DFT results

cubic scandia in Ia3̄, H in an interstitial position (Hᵢ), charge +1, C1 symmetry, atom: the defect's H, with 1 O and 1 Sc as neighbours
functional: DFT (r2SCAN)
O–H–Sc bond angle: 79 °
H···O distance to the nearest acceptor that the O–H bond points toward: 1.69 Å
R(O···O) to the nearest acceptor faced by the O–H group: 2.57 Å
angle at H between the donor O and the nearest acceptor (O) that the O-H group faces: 145 °